Relaxed structures from a DFT study of Mo substituting for Si at the (112)[1-10] symmetric tilt grain boundary in C11b WSi2

They can include metastable forms and reference structures, such as a clean host or a free molecule. Learned potentials proposed many of the starting structures, and made any amorphous part.

A periodic cell (MoSi111W56), relaxed in r2SCAN with the first 20 atoms held:
168
Lattice="9.0838 0 0 4.5419 9.0292 0 0 0 28.2656" pbc="T T T"
W 1.135 0.499 0
W 5.677 0.499 0
W 5.677 5.014 0
W 10.219 5.014 0
Si 3.406 3.992 1.119
Si 7.948 3.992 1.119
Si 7.948 8.506 1.119
Si 12.49 8.506 1.119
Si 5.677 2.716 1.341
Si 10.219 2.716 1.341
Si 5.677 7.231 1.341
Si 10.219 7.231 1.341
Si 5.677 2.716 26.925
Si 10.219 2.716 26.925
Si 5.677 7.231 26.925
Si 10.219 7.231 26.925
Si 3.406 3.992 27.147
Si 7.948 3.992 27.147
Si 7.948 8.506 27.147
Si 12.49 8.506 27.147
W 3.406 1.678 2.211
W 7.948 1.678 2.211
W 3.406 6.192 2.21
W 7.948 6.192 2.21
Si 1.135 0.541 2.763
Si 5.677 0.54 2.76
Si 5.677 5.055 2.762
Si 10.219 5.055 2.761
Si 3.406 3.943 3.554
Si 7.948 3.943 3.554
Si 7.948 8.458 3.556
Si 12.49 8.458 3.556
W 5.677 2.807 4.095
W 10.219 2.807 4.096
W 5.677 7.322 4.096
W 10.219 7.322 4.095
Si 3.405 1.686 4.757
Si 7.948 1.686 4.757
Si 3.406 6.201 4.755
Si 7.948 6.201 4.755
Si 1.135 0.548 5.43
Si 5.677 0.545 5.418
Si 5.677 5.061 5.42
Si 10.219 5.061 5.419
W 3.405 3.946 6.101
W 7.948 3.946 6.102
W 7.947 8.463 6.102
W 12.49 8.463 6.102
Si 5.677 2.825 6.711
Si 10.219 2.826 6.713
Si 5.677 7.341 6.71
Si 10.219 7.341 6.715
Si 3.407 1.685 7.407
Si 7.947 1.685 7.407
Si 3.406 6.207 7.409
Si 7.947 6.206 7.409
W 1.135 0.568 8.043
W 5.677 0.568 8.022
W 5.677 5.079 8.019
W 10.218 5.082 8.021
Si 3.41 3.971 8.704
Si 7.943 3.971 8.704
Si 7.942 8.487 8.717
Si 12.495 8.487 8.717
Si 10.218 2.806 9.33
Si 5.676 7.349 9.328
Si 5.676 2.825 9.366
Si 10.218 7.34 9.363
W 3.398 1.709 10.03
W 7.956 1.709 10.03
W 3.404 6.229 10.02
W 7.948 6.229 10.02
Si 5.676 0.559 10.566
Si 5.677 5.097 10.586
Si 10.218 5.089 10.565
Si 1.135 0.58 10.721
Si 3.411 3.976 11.354
Si 7.941 3.976 11.354
Si 7.929 8.49 11.375
Si 12.507 8.491 11.375
W 5.677 2.825 11.892
W 10.218 2.88 11.907
W 5.676 7.276 11.885
W 10.218 7.349 11.917
Si 3.378 1.746 12.733
Si 7.974 1.746 12.733
Si 3.376 6.284 12.778
Si 7.976 6.284 12.778
Si 5.676 0.534 12.989
Si 5.676 5.002 13.006
Si 10.218 5.055 13.008
Mo 1.134 1.538 14.133
W 3.375 4.015 14.133
W 7.977 4.015 14.133
Si 5.676 8.172 14.133
W 8.088 8.504 14.132
W 12.348 8.504 14.132
Si 5.676 0.535 15.277
Si 5.676 5.003 15.259
Si 10.218 5.055 15.258
Si 3.378 1.746 15.532
Si 7.974 1.746 15.532
Si 3.376 6.284 15.487
Si 7.976 6.284 15.487
W 10.218 7.349 16.348
W 5.676 2.825 16.373
W 10.218 2.88 16.358
W 5.676 7.276 16.38
Si 3.411 3.976 16.911
Si 7.941 3.976 16.911
Si 7.929 8.49 16.891
Si 12.507 8.49 16.891
Si 1.135 0.58 17.544
Si 5.676 0.559 17.7
Si 5.677 5.097 17.679
Si 10.218 5.089 17.701
W 3.397 1.708 18.235
W 7.955 1.709 18.235
W 3.404 6.229 18.246
W 7.948 6.229 18.246
Si 5.676 2.825 18.9
Si 10.218 2.806 18.935
Si 5.676 7.349 18.938
Si 10.218 7.34 18.902
Si 7.942 8.487 19.548
Si 12.495 8.487 19.549
Si 3.41 3.971 19.561
Si 7.943 3.971 19.561
W 1.135 0.568 20.223
W 5.677 0.568 20.243
W 5.676 5.079 20.247
W 10.218 5.082 20.244
Si 3.407 1.685 20.859
Si 7.946 1.685 20.859
Si 3.406 6.206 20.857
Si 7.947 6.206 20.857
Si 5.677 2.825 21.554
Si 10.218 2.826 21.552
Si 5.677 7.341 21.555
Si 10.219 7.341 21.55
W 3.405 3.947 22.164
W 7.948 3.946 22.164
W 7.947 8.463 22.163
W 12.49 8.463 22.163
Si 1.135 0.548 22.835
Si 5.677 0.545 22.847
Si 5.677 5.061 22.846
Si 10.219 5.061 22.847
Si 3.405 1.686 23.509
Si 7.948 1.686 23.509
Si 3.406 6.201 23.51
Si 7.948 6.201 23.51
W 5.677 2.807 24.17
W 10.219 2.807 24.17
W 5.677 7.322 24.169
W 10.219 7.322 24.17
Si 3.406 3.942 24.711
Si 7.948 3.942 24.711
Si 7.947 8.458 24.71
Si 12.49 8.458 24.71
Si 1.135 0.541 25.502
Si 5.677 0.54 25.505
Si 5.677 5.055 25.504
Si 10.219 5.055 25.504
W 3.406 1.678 26.055
W 7.948 1.678 26.055
W 3.406 6.192 26.055
W 7.948 6.192 26.055

A periodic cell (MoSi111W56), relaxed in r2SCAN with the first 20 atoms held:
168
Lattice="9.0838 0 0 4.5419 9.0292 0 0 0 28.2656" pbc="T T T"
W 1.135 0.499 0
W 5.677 0.499 0
W 5.677 5.014 0
W 10.219 5.014 0
Si 3.406 3.992 1.119
Si 7.948 3.992 1.119
Si 7.948 8.506 1.119
Si 12.49 8.506 1.119
Si 5.677 2.716 1.341
Si 10.219 2.716 1.341
Si 5.677 7.231 1.341
Si 10.219 7.231 1.341
Si 5.677 2.716 26.925
Si 10.219 2.716 26.925
Si 5.677 7.231 26.925
Si 10.219 7.231 26.925
Si 3.406 3.992 27.147
Si 7.948 3.992 27.147
Si 7.948 8.506 27.147
Si 12.49 8.506 27.147
W 3.406 1.677 2.208
W 7.948 1.677 2.207
W 3.406 6.192 2.207
W 7.948 6.192 2.208
Si 1.135 0.538 2.756
Si 5.677 0.538 2.756
Si 5.677 5.053 2.754
Si 10.219 5.053 2.754
Si 12.49 8.457 3.55
Si 3.406 3.942 3.555
Si 7.948 3.942 3.55
Si 7.948 8.457 3.551
W 5.677 2.804 4.091
W 10.219 2.804 4.091
W 5.678 7.32 4.09
W 10.218 7.32 4.09
Si 7.948 1.684 4.75
Si 3.406 6.199 4.749
Si 3.406 1.684 4.752
Si 7.948 6.2 4.752
Si 1.136 0.544 5.411
Si 5.675 0.544 5.411
Si 5.677 5.056 5.405
Si 10.218 5.056 5.405
W 3.406 3.946 6.099
W 7.948 3.941 6.094
W 7.948 8.462 6.099
W 12.489 8.459 6.095
Si 5.672 2.822 6.706
Si 10.223 2.822 6.706
Si 5.678 7.337 6.703
Si 10.217 7.337 6.703
Si 3.405 1.692 7.408
Si 7.947 1.682 7.395
Si 3.406 6.191 7.381
Si 7.947 6.197 7.399
W 1.136 0.56 8.015
W 5.674 0.56 8.015
W 5.682 5.079 8.004
W 10.213 5.079 8.004
Si 7.947 3.956 8.697
Si 7.947 8.481 8.704
Si 12.489 8.481 8.695
Si 3.405 3.967 8.761
Si 5.662 2.814 9.349
Si 10.232 2.814 9.349
Si 5.687 7.337 9.355
Si 10.207 7.337 9.355
W 3.405 1.696 10.025
W 7.947 1.697 10.017
W 3.405 6.209 10.004
W 7.947 6.206 10.03
Si 5.679 5.057 10.533
Si 10.215 5.057 10.533
Si 1.131 0.554 10.569
Si 5.679 0.554 10.569
Si 12.489 8.477 11.345
Si 7.947 3.966 11.379
Si 7.947 8.48 11.366
Mo 3.405 4.153 11.736
W 5.718 2.78 11.889
W 10.177 2.78 11.889
W 5.694 7.343 11.905
W 10.199 7.343 11.905
Si 3.405 1.756 12.761
Si 7.947 1.789 12.814
Si 7.947 6.293 12.791
Si 3.405 6.403 12.847
Si 1.114 0.498 13.018
Si 5.697 0.498 13.018
Si 5.617 5.019 12.995
Si 10.276 5.019 12.995
W 7.947 8.53 14.14
W 7.947 4.01 14.155
W 12.489 8.524 14.169
W 3.404 4.009 14.314
Si 5.688 5.041 15.245
Si 10.205 5.041 15.245
Si 1.143 0.529 15.263
Si 5.667 0.53 15.263
Si 3.405 1.779 15.531
Si 7.947 1.801 15.5
Si 3.405 6.308 15.54
Si 7.947 6.306 15.478
W 5.673 2.837 16.369
W 10.221 2.837 16.369
W 5.678 7.359 16.363
W 10.216 7.359 16.363
Si 7.947 3.977 16.906
Si 7.947 8.481 16.918
Si 12.489 8.493 16.917
Si 3.405 3.975 16.964
Si 1.131 0.573 17.704
Si 5.679 0.573 17.704
Si 5.678 5.091 17.7
Si 10.216 5.091 17.7
W 7.947 1.711 18.25
W 7.947 6.225 18.247
W 3.406 1.705 18.254
W 3.405 6.228 18.267
Si 5.675 2.831 18.912
Si 10.219 2.831 18.912
Si 5.678 7.346 18.909
Si 10.217 7.346 18.909
Si 3.406 3.97 19.58
Si 7.948 3.972 19.568
Si 7.947 8.482 19.572
Si 12.489 8.487 19.573
W 1.135 0.571 20.253
W 5.676 0.571 20.253
W 5.677 5.084 20.253
W 10.218 5.084 20.253
Si 3.406 1.689 20.869
Si 7.948 1.692 20.865
Si 3.406 6.207 20.871
Si 7.948 6.205 20.864
Si 5.677 2.829 21.56
Si 10.218 2.829 21.56
Si 5.677 7.343 21.559
Si 10.218 7.343 21.559
W 3.406 3.949 22.175
W 7.948 3.949 22.172
W 7.948 8.463 22.172
W 12.49 8.464 22.173
Si 1.135 0.548 22.853
Si 5.677 0.548 22.853
Si 5.677 5.063 22.853
Si 10.219 5.063 22.853
Si 3.406 1.688 23.516
Si 7.948 1.688 23.515
Si 3.406 6.203 23.517
Si 7.948 6.202 23.515
W 5.677 2.808 24.176
W 10.219 2.808 24.176
W 5.677 7.322 24.176
W 10.219 7.322 24.176
Si 3.406 3.944 24.716
Si 7.948 3.945 24.715
Si 7.948 8.459 24.715
Si 12.49 8.459 24.715
Si 1.135 0.541 25.508
Si 5.677 0.541 25.508
Si 5.677 5.056 25.508
Si 10.219 5.056 25.508
W 3.406 1.678 26.059
W 7.948 1.678 26.059
W 3.406 6.193 26.06
W 7.948 6.193 26.059

A periodic cell (MoSi111W56), relaxed in r2SCAN with the first 20 atoms held:
168
Lattice="9.0838 0 0 4.5419 9.0292 0 0 0 28.2656" pbc="T T T"
W 1.135 0.499 0
W 5.677 0.499 0
W 5.677 5.014 0
W 10.219 5.014 0
Si 3.406 3.992 1.119
Si 7.948 3.992 1.119
Si 7.948 8.506 1.119
Si 12.49 8.506 1.119
Si 5.677 2.716 1.341
Si 10.219 2.716 1.341
Si 5.677 7.231 1.341
Si 10.219 7.231 1.341
Si 5.677 2.716 26.925
Si 10.219 2.716 26.925
Si 5.677 7.231 26.925
Si 10.219 7.231 26.925
Si 3.406 3.992 27.147
Si 7.948 3.992 27.147
Si 7.948 8.506 27.147
Si 12.49 8.506 27.147
W 3.424 1.676 2.208
W 7.966 1.676 2.208
W 3.424 6.19 2.209
W 7.966 6.19 2.209
Si 1.154 0.537 2.759
Si 5.696 0.536 2.756
Si 5.696 5.052 2.758
Si 10.238 5.051 2.759
Si 3.431 3.939 3.553
Si 7.974 3.939 3.553
Si 7.973 8.453 3.553
Si 12.516 8.453 3.553
W 5.705 2.801 4.089
W 10.246 2.801 4.093
W 5.705 7.317 4.093
W 10.246 7.316 4.092
Si 3.437 1.679 4.753
Si 7.98 1.68 4.752
Si 3.438 6.194 4.754
Si 7.98 6.195 4.753
Si 1.171 0.539 5.417
Si 5.713 0.538 5.411
Si 5.713 5.055 5.413
Si 10.256 5.053 5.417
W 3.446 3.939 6.097
W 7.989 3.94 6.096
W 7.989 8.452 6.098
W 12.53 8.452 6.099
Si 5.721 2.817 6.698
Si 10.262 2.815 6.711
Si 5.721 7.333 6.713
Si 10.261 7.327 6.706
Si 3.453 1.673 7.399
Si 8 1.679 7.401
Si 3.454 6.19 7.41
Si 7.996 6.194 7.405
W 1.188 0.554 8.017
W 5.729 0.553 8.008
W 5.725 5.074 8.011
W 10.274 5.07 8.022
Si 3.462 3.95 8.707
Si 8.007 3.964 8.702
Si 8 8.474 8.711
Si 12.544 8.465 8.701
Si 5.744 2.81 9.302
Si 10.28 2.813 9.368
Si 5.732 7.33 9.377
Si 10.271 7.321 9.355
W 3.474 1.692 10.022
W 8.024 1.687 10.002
W 3.466 6.188 10.037
W 8.007 6.221 10.02
Si 5.725 0.54 10.545
Si 1.198 0.55 10.577
Si 5.756 5.065 10.566
Si 10.285 5.066 10.58
Si 8.034 3.984 11.337
Si 3.485 3.943 11.396
Si 7.993 8.519 11.431
Si 12.555 8.464 11.351
W 5.858 2.782 11.813
W 10.289 2.831 11.939
W 5.698 7.324 11.926
W 10.269 7.316 11.886
Si 8.053 1.785 12.773
Si 3.412 6.293 12.822
Si 7.951 6.304 12.784
Si 5.877 0.488 12.942
Si 1.29 0.528 12.992
Mo 3.709 1.898 13.016
Si 5.664 4.949 13.005
Si 10.181 5.053 13.017
W 7.907 4.003 14.122
W 12.49 8.537 14.134
W 7.894 8.538 14.171
W 3.181 4.049 14.275
Si 5.621 0.564 15.207
Si 5.547 5.052 15.239
Si 1.037 0.514 15.25
Si 10.084 5.055 15.273
Si 7.892 1.808 15.48
Si 3.326 6.34 15.508
Si 7.856 6.309 15.486
Si 3.258 1.792 15.597
W 5.614 2.849 16.348
W 10.137 7.38 16.349
W 10.133 2.848 16.382
W 5.603 7.356 16.364
Si 3.333 4.002 16.933
Si 7.866 3.988 16.903
Si 7.876 8.492 16.921
Si 12.415 8.5 16.907
Si 1.06 0.579 17.7
Si 5.61 0.584 17.684
Si 5.61 5.099 17.694
Si 10.153 5.104 17.704
W 3.34 1.72 18.245
W 7.876 1.717 18.243
W 7.882 6.231 18.242
W 3.339 6.239 18.263
Si 5.616 2.838 18.899
Si 10.15 2.839 18.913
Si 5.616 7.352 18.908
Si 10.156 7.357 18.901
Si 3.348 3.98 19.573
Si 7.89 3.977 19.565
Si 7.891 8.492 19.568
Si 12.431 8.494 19.566
W 1.084 0.577 20.249
W 5.621 0.578 20.246
W 5.623 5.091 20.247
W 10.163 5.091 20.251
Si 3.356 1.696 20.869
Si 7.897 1.696 20.861
Si 3.356 6.215 20.864
Si 7.897 6.211 20.862
Si 5.632 2.834 21.554
Si 10.173 2.834 21.558
Si 5.632 7.348 21.557
Si 10.173 7.35 21.555
W 3.364 3.955 22.17
W 7.906 3.954 22.168
W 7.906 8.469 22.169
W 12.448 8.47 22.169
Si 5.64 0.553 22.848
Si 5.639 5.067 22.85
Si 1.097 0.553 22.851
Si 10.181 5.067 22.852
Si 3.374 1.691 23.514
Si 7.915 1.692 23.513
Si 3.374 6.207 23.513
Si 7.915 6.206 23.513
W 5.649 2.811 24.173
W 10.191 2.811 24.174
W 5.649 7.326 24.173
W 10.191 7.326 24.172
Si 3.38 3.947 24.714
Si 7.921 3.947 24.713
Si 7.922 8.461 24.713
Si 12.464 8.462 24.713
Si 1.116 0.543 25.507
Si 5.658 0.543 25.506
Si 5.658 5.058 25.507
Si 10.2 5.058 25.507
W 3.388 1.679 26.058
W 7.93 1.679 26.057
W 3.388 6.194 26.058
W 7.93 6.194 26.057

A periodic cell (MoSi111W56), relaxed in r2SCAN with the first 20 atoms held:
168
Lattice="9.0838 0 0 4.5419 9.0292 0 0 0 28.2656" pbc="T T T"
W 1.135 0.499 0
W 5.677 0.499 0
W 5.677 5.014 0
W 10.219 5.014 0
Si 3.406 3.992 1.119
Si 7.948 3.992 1.119
Si 7.948 8.506 1.119
Si 12.49 8.506 1.119
Si 5.677 2.716 1.341
Si 10.219 2.716 1.341
Si 5.677 7.231 1.341
Si 10.219 7.231 1.341
Si 5.677 2.716 26.925
Si 10.219 2.716 26.925
Si 5.677 7.231 26.925
Si 10.219 7.231 26.925
Si 3.406 3.992 27.147
Si 7.948 3.992 27.147
Si 7.948 8.506 27.147
Si 12.49 8.506 27.147
W 3.408 1.678 2.213
W 7.946 1.678 2.213
W 3.404 6.194 2.216
W 7.951 6.194 2.216
Si 1.135 0.539 2.738
Si 5.677 5.051 2.749
Si 5.677 0.541 2.757
Si 10.219 5.059 2.757
Si 3.406 3.946 3.553
Si 7.948 3.946 3.553
Si 7.949 8.461 3.556
Si 12.489 8.461 3.556
W 5.677 2.807 4.1
W 10.219 2.812 4.088
W 5.677 7.321 4.087
W 10.219 7.329 4.11
Si 3.41 1.694 4.753
Si 7.944 1.694 4.753
Si 3.407 6.205 4.757
Si 7.948 6.205 4.757
Si 1.135 0.542 5.349
Si 5.677 0.543 5.428
Si 5.677 5.06 5.412
Si 10.219 5.069 5.42
W 3.412 3.958 6.104
W 7.942 3.959 6.104
W 7.942 8.468 6.123
W 12.496 8.467 6.123
Si 5.677 2.82 6.702
Si 10.219 2.85 6.695
Si 5.677 7.329 6.687
Si 10.219 7.344 6.729
Si 3.421 1.705 7.39
Si 7.933 1.704 7.39
Si 3.4 6.204 7.418
Si 7.954 6.204 7.418
W 1.135 0.595 7.901
W 5.677 0.577 8.048
W 5.677 5.071 8.02
W 10.219 5.079 8.031
Si 3.403 3.971 8.715
Si 7.951 3.971 8.715
Si 7.931 8.495 8.752
Si 12.506 8.495 8.753
Si 5.676 7.182 9.325
Si 5.678 2.826 9.368
Si 10.219 2.837 9.388
Si 10.219 7.343 9.394
W 3.413 1.723 10.051
W 7.942 1.722 10.051
W 3.39 6.202 10.051
W 7.964 6.202 10.051
Mo 1.138 0.378 10.387
Si 5.677 0.56 10.597
Si 5.677 5.056 10.609
Si 10.219 5.073 10.591
Si 3.401 3.969 11.392
Si 7.953 3.969 11.392
Si 7.954 8.491 11.47
Si 12.485 8.492 11.468
W 5.677 2.812 11.922
W 10.219 2.823 11.926
W 10.219 7.34 11.938
W 5.677 7.309 11.966
Si 3.403 1.789 12.837
Si 7.951 1.788 12.836
Si 3.396 6.289 12.832
Si 7.958 6.288 12.833
Si 1.135 0.516 12.988
Si 5.677 0.516 13.041
Si 5.677 4.992 13.045
Si 10.219 5.016 13.036
W 3.399 4.004 14.15
W 7.955 4.004 14.15
W 7.955 8.52 14.177
W 12.482 8.52 14.177
Si 1.135 0.513 15.245
Si 5.677 0.512 15.277
Si 5.677 5.04 15.275
Si 10.219 5.034 15.274
Si 3.405 1.786 15.502
Si 7.949 1.786 15.501
Si 3.402 6.3 15.507
Si 7.951 6.3 15.507
W 5.677 2.831 16.362
W 10.219 2.829 16.358
W 5.677 7.345 16.363
W 10.218 7.341 16.371
Si 3.406 3.965 16.913
Si 7.947 3.965 16.913
Si 7.948 8.482 16.92
Si 12.489 8.482 16.919
Si 1.135 0.566 17.696
Si 5.677 0.565 17.708
Si 5.677 5.079 17.709
Si 10.219 5.077 17.708
W 3.405 1.703 18.248
W 7.948 1.703 18.248
W 3.406 6.215 18.247
W 7.948 6.215 18.247
Si 5.677 2.822 18.908
Si 10.219 2.821 18.906
Si 5.677 7.338 18.908
Si 10.219 7.336 18.912
Si 3.406 3.963 19.57
Si 7.948 3.963 19.57
Si 7.947 8.478 19.57
Si 12.49 8.478 19.57
W 1.135 0.563 20.249
W 5.677 0.563 20.252
W 5.677 5.078 20.252
W 10.219 5.077 20.252
Si 3.406 1.684 20.864
Si 7.948 1.684 20.864
Si 3.406 6.198 20.865
Si 7.948 6.198 20.865
Si 5.677 2.823 21.558
Si 10.219 2.822 21.558
Si 5.677 7.337 21.558
Si 10.219 7.337 21.559
W 3.406 3.944 22.17
W 7.948 3.944 22.17
W 7.948 8.458 22.17
W 12.49 8.458 22.17
Si 1.135 0.543 22.851
Si 5.677 0.543 22.852
Si 5.677 5.058 22.852
Si 10.219 5.058 22.852
Si 3.406 1.684 23.514
Si 7.948 1.684 23.514
Si 3.406 6.199 23.514
Si 7.948 6.199 23.514
W 5.677 2.804 24.176
W 10.219 2.804 24.175
W 5.677 7.319 24.175
W 10.219 7.319 24.175
Si 3.406 3.941 24.714
Si 7.948 3.941 24.714
Si 7.948 8.456 24.714
Si 12.49 8.456 24.714
Si 1.135 0.54 25.506
Si 5.677 0.539 25.507
Si 5.677 5.054 25.506
Si 10.219 5.054 25.507
W 3.406 1.677 26.059
W 7.948 1.677 26.059
W 3.407 6.191 26.058
W 7.948 6.191 26.058

A slab (MoSi111W56), relaxed in r2SCAN with the first 20 atoms held:
168
Lattice="9.0838 0 0 4.5419 9.0292 0 0 0 40.47" pbc="T T F"
Si 5.676 2.762 17.906
Si 10.218 2.762 17.906
Si 5.676 7.276 17.906
Si 10.218 7.276 17.906
Si 3.405 4.038 18.129
Si 7.947 4.038 18.129
Si 7.947 8.552 18.129
Si 12.489 8.552 18.129
W 1.134 0.542 19.252
W 5.676 0.542 19.252
W 5.676 5.057 19.252
W 10.218 5.057 19.252
Si 3.405 4.036 20.371
Si 7.947 4.036 20.371
Si 7.947 8.551 20.371
Si 12.489 8.551 20.371
Si 5.676 2.761 20.596
Si 10.218 2.761 20.596
Si 5.676 7.275 20.596
Si 10.218 7.275 20.596
Si 3.409 2.212 6.5
Si 7.951 2.212 6.5
Si 3.409 6.727 6.5
Si 7.951 6.727 6.5
W 5.68 2.812 7.373
W 10.222 2.812 7.373
W 5.68 7.327 7.373
W 10.222 7.327 7.373
Si 3.409 4.01 7.984
Si 7.951 4.01 7.984
Si 7.951 8.524 7.984
Si 12.493 8.524 7.984
Si 1.138 0.6 8.484
Si 5.68 0.6 8.484
Si 5.68 5.115 8.484
Si 10.222 5.115 8.484
W 3.409 1.739 9.261
W 7.951 1.739 9.261
W 3.409 6.254 9.261
W 7.951 6.254 9.261
Si 5.68 2.852 9.884
Si 10.222 2.852 9.884
Si 5.68 7.367 9.884
Si 10.222 7.367 9.884
Si 3.409 3.995 10.535
Si 7.951 3.995 10.535
Si 7.951 8.51 10.535
Si 12.493 8.51 10.535
W 1.138 0.604 11.209
W 5.68 0.604 11.209
W 5.68 5.119 11.209
W 10.222 5.119 11.209
Si 3.408 1.728 11.84
Si 7.95 1.728 11.84
Si 3.408 6.242 11.84
Si 7.95 6.242 11.84
Si 5.679 2.861 12.527
Si 10.221 2.861 12.527
Si 5.679 7.376 12.527
Si 10.221 7.376 12.527
W 3.408 3.991 13.15
W 7.95 3.991 13.15
W 7.95 8.506 13.15
W 12.492 8.506 13.15
Si 1.137 0.593 13.813
Si 5.678 0.593 13.813
Si 5.678 5.107 13.813
Si 10.22 5.107 13.813
Si 3.407 1.728 14.491
Si 7.949 1.728 14.491
Si 3.407 6.242 14.491
Si 7.949 6.242 14.491
W 5.678 7.367 15.15
W 5.678 2.853 15.15
W 10.22 2.853 15.15
W 10.22 7.367 15.15
Si 3.407 3.988 15.691
Si 7.949 3.988 15.691
Si 7.949 8.503 15.691
Si 12.49 8.503 15.691
Si 1.135 0.586 16.48
Si 5.677 0.586 16.48
Si 5.677 5.101 16.48
Si 10.219 5.101 16.48
W 3.406 1.722 17.039
W 7.948 1.722 17.039
W 3.406 6.236 17.039
W 7.948 6.236 17.039
W 3.405 1.722 21.464
W 7.947 1.722 21.464
W 3.406 6.236 21.464
W 7.947 6.236 21.464
Si 1.135 0.585 22.018
Si 5.676 0.585 22.017
Si 5.676 5.101 22.019
Si 10.218 5.1 22.017
Si 3.406 3.989 22.808
Si 7.947 3.989 22.808
Si 7.947 8.502 22.808
Si 12.49 8.502 22.808
W 5.676 2.854 23.353
W 10.218 2.853 23.352
W 5.677 7.368 23.355
W 10.218 7.368 23.352
Si 3.405 1.731 24.008
Si 7.948 1.731 24.008
Si 3.406 6.246 24.009
Si 7.948 6.246 24.009
Si 1.135 0.595 24.687
Si 5.677 0.594 24.682
Si 5.677 5.11 24.687
Si 10.218 5.109 24.68
W 3.406 3.997 25.354
W 7.947 3.996 25.354
W 7.949 8.509 25.356
W 12.488 8.509 25.356
Si 5.677 2.874 25.976
Si 10.219 2.872 25.972
Si 5.677 7.386 25.978
Si 10.219 7.387 25.974
Si 3.406 1.732 26.648
Si 7.948 1.732 26.648
Si 3.41 6.25 26.659
Si 7.943 6.25 26.659
W 1.135 0.617 27.294
W 5.677 0.618 27.297
W 5.677 5.133 27.304
W 10.219 5.128 27.297
Si 3.41 4.007 27.954
Si 7.944 4.007 27.954
Si 7.941 8.522 27.96
Si 12.497 8.522 27.96
Si 10.219 2.849 28.594
Si 5.677 2.871 28.625
Si 5.677 7.386 28.636
Si 10.219 7.382 28.619
W 3.395 1.747 29.253
W 7.959 1.747 29.253
W 3.406 6.253 29.26
W 7.948 6.253 29.26
Si 5.677 0.62 29.924
Si 10.219 5.137 29.905
Si 1.135 0.623 30.016
Si 5.677 5.153 29.985
Si 3.438 4.002 30.583
Si 7.916 4.003 30.583
Si 7.939 8.498 30.576
Si 12.499 8.498 30.576
W 5.677 2.854 31.206
W 10.218 2.861 31.211
W 5.677 7.429 31.226
W 10.219 7.373 31.201
Si 3.402 1.688 31.889
Si 7.95 1.688 31.888
Si 3.386 6.237 31.999
Si 7.969 6.237 31.999
Si 5.677 0.622 32.479
Si 10.219 5.14 32.476
Si 5.678 5.282 32.712
Mo 1.133 0.978 33.028
W 3.388 3.925 33.065
W 7.966 3.924 33.066
W 7.94 8.486 33.059
W 12.498 8.487 33.06
Si 5.677 3.28 33.903
Si 5.677 7.566 33.858
Si 10.219 3.382 34.048
Si 10.219 7.888 33.984
